{"formula": "α-cristobalite SiO2(101) with 2.4 OSiMe3 and 2.4 OH per nm²", "case": "Cl atom (bonded to Sn; Cl-Sn 2.34 Å) of intact adsorbed SnCl4, coverage 0.61 per nm²", "xc": "r2SCAN on r2SCAN+rVV10 geometries", "remark": "one of several forms of this termination", "Bader atomic charge q(Cl) in the electronic ground state [e]": -0.55, "Bader charge of Cl with the core hole (hole charge included) [e]": 0.11, "gain in QTAIM electron population of the adsorbate due to the core hole (exaggerates the charge transfer)": 0.10}